Q: What does Boltzmann equation in r2SCAN+rVV10 give for monoclinic ordered ZnSnSb0.5P1.5 (C2)?
A: The fraction of the phonon thermal conductivity carried by interband tunneling at 300 K (r2SCAN BTE) is 0.32 %, the ratio of largest to smallest principal lattice thermal conductivity at 300 K from the phonon Boltzmann equation at the r²SCAN level is 1.15, the smallest principal value of the lattice thermal conductivity tensor at 300 K from the Boltzmann transport equation with r²SCAN is 17.34 W m-1 K-1, the r2SCAN Boltzmann-equation mean phonon linewidth relative to frequency at 300 K is 0.52 % and the isotropically averaged lattice contribution to the thermal conductivity at 300 K (vdW-corrected r2SCAN) is 18.3 W m-1 K-1.

Q: What does Boltzmann equation in r2SCAN+rVV10, with Mg's mass set to 65.4 give for rhombohedral ordered MgTe0.25Se0.75 (R3m) (temperature: 300, mass of: Mg, mass: 65.4)?
A: The orientation-averaged phonon thermal conductivity at 300 K from the Boltzmann transport equation using r²SCAN and a modified mass for one element is 8.88 W m-1 K-1, the largest principal value of the r2SCAN BTE lattice thermal conductivity tensor at 300 K with the mass of one element artificially altered is 10.00 W m-1 K-1, the r2SCAN BTE phonon thermal conductivity κph in the direction of poorest heat conduction at 300 K, with one element assigned a different mass is 6.65 W m-1 K-1, the ratio of κph along the most conductive direction to that along the least conductive at 300 K with one element assigned a different mass (Boltzmann transport, r²SCAN meta-GGA) is 1.50, the κ_lat (avg., isotopically pure, 300 K, r2SCAN-BTE, mass of one element modified) is 9.29 W m-1 K-1 and the mean fractional linewidth ⟨Γ/ω⟩ at T = 300 K from the phonon BTE (r2SCAN, one element assigned a different mass) is 0.90 %.

Q: What does r2SCAN give for the (100) surface of ZrNiIr (Imma) (no spin)?
A: The surface energy is 2.31 J/m^2.

Q: What does r2SCAN give for tetragonal SrCdZn2S4 (I-42m)?
A: The average volume per atom is 24.5 Å^3/atom.